Computed values

| formula | space group | system | method | remark | isotropic hyperfine parameter a(⁶⁹Ga) [MHz] | dipolar hyperfine coupling T(⁶⁹Ga) (A∥ = A_iso + 2T) [MHz] |
|---|---|---|---|---|---|---|
| wurtzite gallium(III) nitride | #186 | gallium vacancy defect (Vac_Ga), charge -2, spin 1/2, about Cs symmetry, nucleus: Ga with 4 N at 1.95 to 1.96 Å, 3.49 Å from the atom with the most spin | DD-PBE0 on HSE06 geometries | the isotropic part lacks core polarization | -7.51 | 0.46 |